| Crystal | Space group | System | Method | Result | observed |
|---|---|---|---|---|---|
| In3Al2BP6 | P3m1 | at 6 GPa | r²SCAN0 | theoretical bandgap energy 1.45 eV | - |
| SnSe2 | R-3m | +3% uniaxial strain along [11-20], other dimensions held | r²SCAN+D3(BJ) | theoretical lowest direct bandgap 0.779 eV | SnSe2 (phase not stated): smallest direct gap = 1.97 eV (single crystal, 77 K, allowed direct transitions, n-type, optical absorption) |
| paraelectric LiNbO3 | R-3c | - | DFT-HSE06 | theoretical lowest direct bandgap 4.119 eV | LiNbO3 (R3c): smallest direct gap = 4.3 eV (single crystal, 298 K, direct transition) |
| sulfur dioxide | Aea2, no. 41 | at p = 0.5 GPa | DFT (LDA) | m<sub>e</sub>* 1.57 m_0 | - |